When KNa2Au3As2 in R-3m is calculated with r2SCANh (remark: doubtful), the theoretical energy band gap is 0.82 eV. When Sc3Cu3SiGe2 in P31m is calculated with r2SCAN, the DOS within ~0.4 eV of EF is 0.200 states/eV per atom. When an AuAsO4(100) slab in I-4 (9.0-Å-thick slab) is calculated with r2SCAN+D3(BJ), the theoretical energy band gap is 2.02 eV. We ran rVV10 on a neutral vacant Al site in SrAlNbO5 in C2/c (relative to the pure elements, supercell of 32 atoms) (remark: doubtful: it includes the strain energy of another functional's geometry) and found that its defect formation enthalpy ΔHf is 12.00 eV. We ran HSE06 on a neutral Se vacancy in La3SeO3 in R-3 (28-atom cell) and found that its theoretical widest band gap in the vicinity of the Fermi level is 2.291 eV, its theoretical occupied-unoccupied gap is 0.569 eV, its total magnetic moment per cell is 0.000 Bohr magnetons and its largest on-site spin moment is 0.000 Bohr magnetons. When a Co substitutional on Ni in NiCu2O4 in Fddd (substitution level 1/4) is calculated with PBEsol, the DOS within ~0.4 eV of EF is 0.533 states/eV per atom, the spin polarization near EF is -19.68 %, the total magnetic moment per cell is 8.629 Bohr magnetons and the largest on-site spin moment is 2.227 Bohr magnetons. We ran PBEsol on a NaMn3O6(010) slab in C2/m (4.2-Å-thick slab) and found that its EA is 4.99 eV. When a Mn substitutional on Rh in HfRhNi4 in F-43m (substitution level 1/4) is calculated with mBEEF, the DOS within ~0.4 eV of EF is 0.793 states/eV per atom, the spin polarization near EF is -30.09 %, the total magnetic moment per cell is 10.65 Bohr magnetons and the largest on-site spin moment is 4.037 Bohr magnetons.